{"compound": "Cu2PF", "space_group": "P-4m2, No. 115", "method": "PBE+D3(BJ)", "remark": "doubtful: it relaxed to a cell whose proportions differ from the given one's by over 8%", "cell volume per atom [A^3/atom]": 13.6}
{"compound": "AsI3 (arsenic triiodide)", "space_group": "R-3, No. 148", "expt.": "band gap 2.54 eV (single crystal, linear extrapolation to 0 K)", "method": "GW (G0W0@PBE)", "calculated energy gap [eV]": 3.02}
{"compound": "AgGaSTe", "space_group": "Fmmm, No. 69", "system": "at 1 GPa", "method": "r²SCAN", "ρ [g cm⁻³]": 6.273, "nearest-neighbor distance averaged over all atoms [angstrom]": 2.724, "mean bond length between the Ag site and its 4 nearest neighbours [angstrom]": 2.683}
{"compound": "SrCaCu2O4", "space_group": "P4/mmm, No. 123", "system": "+0.5% biaxial strain in the (001) plane", "method": "PBE", "cell volume per atom [A^3/atom]": 13.1}
{"compound": "PtCo2Pd5", "space_group": "Pm, No. 6", "method": "MACE-MPA-0 (machine-learned potential)", "cell volume per atom [A^3/atom]": 14.5}
{"compound": "MgZn3S4", "space_group": "P3m1, No. 156", "method": "MACE-MPA-0 (machine-learned potential)", "cell volume per atom [A^3/atom]": 21.0}
{"compound": "FePtPdNi", "space_group": "Pmmm, No. 47", "method": "WC", "cell volume per atom [A^3/atom]": 13.2}
{"compound": "Ba2PbBi2", "space_group": "Cmc21", "method": "PET-OMat-S (machine-learned potential)", "cell volume per atom [A^3/atom]": 42.9}
{"compound": "KCaZrTaO6", "space_group": "F-43m, No. 216", "method": "AM05", "calculated energy gap [eV]": 2.61}
{"compound": "Cr2HfZrN4", "space_group": "Cmmm, No. 65", "system": "-1.5% biaxial strain in the (001) plane", "method": "SCAN", "density of states within about 0.2 eV of the Fermi energy [states/eV per atom]": 0.324, "near-EF spin polarization [%]": 15.12, "largest local magnetic moment (spin contribution) [μB]": 2.797}
{"compound": "CaCdGeP2", "space_group": "P63mc", "method": "PBEsol", "remark": "doubtful", "Hill-averaged shear modulus GH [GPa]": 17.53, "E_VRH [GPa]": 47.42, "stiffness matrix element C11 [GPa]": 75.97, "stiffness matrix element C12 [GPa]": 54.41, "stiffness matrix element C13 [GPa]": 35.44, "stiffness matrix element C33 [GPa]": 81.91}
{"compound": "ZrCl4", "space_group": "P2/c", "system": "+2.4% biaxial strain in the (010) plane", "method": "PBE+D3(BJ)", "static dielectric constant ε0": 6.0}